First-principles data

Calculations on an In atom (bonded to 6 O at 2.10 to 2.30 Å) in non-crystalline In-Ga oxide of metal composition In:Ga = 2:1 (defect-free, quenched sample 6) with HSE06 on r²SCAN geometries (remark: such values missed their lab check, which had only other elements; a learned potential made the glass) yield a C_Q (e²qQ/h) of ¹¹⁵In of 187 MHz.
Calculations on an In atom (bonded to 5 O; 3.85 Å from the defect) at an O vacancy holding one H (charge -1; as H on metal; the missing O was bonded to 4 In; nearest metals In at 1.7 Å, In at 2.3 Å, In at 2.4 Å, In at 2.7 Å and In at 3.2 Å) in non-crystalline In-Ga oxide of metal composition In:Ga = 3:1 with HSE06 on r²SCAN geometries (remark: such values missed their lab check, which had only other elements; a learned potential made the glass; it may ionize in a larger cell; metals trap two of the electrons, and in HSE06 such forms are almost never as stable as charge +1) yield a C_Q (e²qQ/h) of ¹¹⁵In of 362 MHz.
Calculations on an In atom (bonded to 4 O and 1 H; to 5 O without the defect; 2.04 Å from the defect) at an O vacancy holding two H (charge +2; as one H on metal and a hydroxyl; the missing O was bonded to 1 In and 2 Zn; nearest metals Zn at 1.7 Å, In at 2.1 Å, Zn at 2.5 Å, In at 3.4 Å and In at 3.5 Å) in non-crystalline In-Zn oxide of metal composition In:Zn = 2:1 with HSE06 on r²SCAN geometries (remark: such values missed their lab check, which had only other elements; a learned potential made the glass) yield a C_Q (e²qQ/h) of ¹¹⁵In of 254 MHz.
With r²SCAN, we obtain for an In atom (bonded to 7 O; to 6 O without the defect; 3.81 Å from the defect) at an O vacancy holding two H (charge 0; as two H on metals; the missing O was bonded to 1 Ga and 3 Zn; nearest metals Zn at 1.9 Å, Zn at 2.0 Å, Zn at 2.5 Å, Ga at 3.2 Å and Zn at 3.3 Å) in amorphous phase of In-Ga-Zn-O with 2:1:3 cation stoichiometry (remark: such values missed their lab check, which had only other elements; a learned potential made the glass) a C_Q (e²qQ/h) of ¹¹⁵In of -212 MHz and a quadrupolar asymmetry of 0.59.
With r²SCAN, we obtain for an In atom (bonded to 6 O at 2.08 to 2.61 Å) in amorphous phase of In-Ga-Zn-O with 4:1:1 cation stoichiometry (defect-free, quenched sample 7) (remark: such values missed their lab check, which had only other elements; a learned potential made the glass) a C_Q (e²qQ/h) of ¹¹⁵In of 264 MHz and a quadrupolar asymmetry of 0.50.
Calculations on an In atom (bonded to 5 O; to 6 O without the defect; 3.55 Å from the defect) at an O vacancy (charge +2; the missing O was bonded to 3 In and 1 Zn; nearest metals In at 2.2 Å, In at 2.3 Å, Zn at 2.7 Å, In at 2.7 Å and In at 3.4 Å) in amorphous In-Zn oxide (In:Zn = 5:1) with HSE06 on r²SCAN geometries (remark: such values missed their lab check, which had only other elements; a learned potential made the glass; the sign means little, as η is near 1) yield a C_Q (e²qQ/h) of ¹¹⁵In of -290 MHz.
Calculations on an In atom (bonded to 5 O; 3.56 Å from the defect) at interstitial H (charge +1; as a hydroxyl; nearest metals In at 2.6 Å, In at 2.6 Å, In at 3.0 Å, In at 3.4 Å and In at 3.4 Å) in non-crystalline In-Ga oxide of metal composition In:Ga = 1:1 with LAK on r²SCAN geometries (remark: such values missed their lab check, which had only other elements; a learned potential made the glass) yield a C_Q (e²qQ/h) of ¹¹⁵In of 187 MHz.
With r²SCAN, we obtain for an In atom (bonded to 5 O; 3.67 Å from the defect) at an O vacancy holding one H (charge -1; as H on metal; the missing O was bonded to 4 In; nearest metals In at 1.9 Å, In at 2.1 Å, In at 2.4 Å, In at 2.9 Å and Ga at 3.5 Å) in amorphous In-Ga-Zn oxide (In:Ga:Zn = 3:2:1) (remark: such values missed their lab check, which had only other elements; a learned potential made the glass; it may ionize in a larger cell; metals trap two of the electrons, and in HSE06 such forms are almost never as stable as charge +1) a C_Q (e²qQ/h) of ¹¹⁵In of 260 MHz and a quadrupolar asymmetry of 0.58.
With HSE06 on r²SCAN geometries, we obtain for an In atom (bonded to 5 O; 3.34 Å from the defect) at an O vacancy (charge +2; the missing O was bonded to 4 In; nearest metals In at 2.2 Å, In at 2.4 Å, In at 2.6 Å, Ga at 2.7 Å and In at 2.8 Å) in amorphous phase of In-Ga-Zn-O with 2:3:1 cation stoichiometry (remark: such values missed their lab check, which had only other elements; a learned potential made the glass) a C_Q (e²qQ/h) of ¹¹⁵In of 213 MHz.
With LAK on r²SCAN geometries, we obtain for an In atom (bonded to 6 O; 2.84 Å from the defect) at two interstitial H from a split H2 (charge 0; as one H on metal and a hydroxyl; the metals nearest to either H are In at 1.7 Å, In at 2.7 Å, In at 2.8 Å, In at 2.9 Å and In at 3.2 Å) in am-In2O3 (remark: such values missed their lab check, which had only other elements; a learned potential made the glass; includes a lasting rearrangement of the glass) a C_Q (e²qQ/h) of ¹¹⁵In of -283 MHz.